Calculated properties

Compound	Symmetry	Method	Elastic shear modulus [GPa]	E [GPa]
NTiZnZr	P6_3mc	DFT (r2SCAN)	85	213